With HSE06, we obtain for a near-interface H interstitial at HfO$_2$ on GaN(0001) (in the GaN layer, 2.5 Å from its Ga-polar (0001) boundary with HfO$_2$ (interface 1), +1 state bonded to 1 N, -1 state to 3 Ga) (remark: one site in one model; shallow levels aren't counted) a stable charge state at the VBM of GaN of 1 e and a stable defect charge state at E$_F$ = E$_C$ of GaN of -1 e.
Calculations on a V_N carrying 2 extra H atoms near the Si$_3$N$_4$ interface with the polar faces of GaN (5.1 Å inside the a-Si$_3$N$_4$ layer, measured from interface 1 with the Ga-face (0001) of GaN) with HISS (remark: one site in one model; shallow levels aren't counted; the passivant doesn't stay bonded at the defect; includes a wider rearrangement of the stack) yield a stable charge state at the VBM of GaN of 3 e and a stable defect charge state at E$_F$ = E$_C$ of GaN of 1 e.
Calculations on the oxygen-vacancy–fluorine complex near the interface of SiO$_2$-capped GaN(1$\bar{1}$00) (0.7 Å deep in a-SiO$_2$, measured from interface 1) with HISS (remark: one site in one model; shallow levels aren't counted) yield a stable charge state at the VBM of GaN of 1 e and a stable defect charge state at E$_F$ = E$_C$ of GaN of -1 e.
With HISS, we obtain for Se_N at an interfacial N dangling bond with three Ga back-bonds in Al$_2$SiO$_5$/GaN(0001) (d = 1.2 Å into GaN, interface 2: N-polar GaN(000$\bar{1}$)/Al$_2$SiO$_5$) (remark: one site in one model; shallow levels aren't counted; includes a wider rearrangement of the stack; the carrier is trapped on other atoms nearby) a stable charge state at the VBM of GaN of 1 e and a stable defect charge state at E$_F$ = E$_C$ of GaN of 0.00 e.
Calculations on an N vacancy with added 2 H near the interface of pseudomorphic Al0.25Ga0.75N on GaN(0001) (1.0 Å into the Al0.25Ga0.75N from interface 1, the Ga face, (0001), of GaN against Al0.25Ga0.75N) with TASK (remark: one site in one model; shallow levels aren't counted) yield a stable charge state at the VBM of GaN of 3 e and a stable defect charge state at E$_F$ = E$_C$ of GaN of -1 e.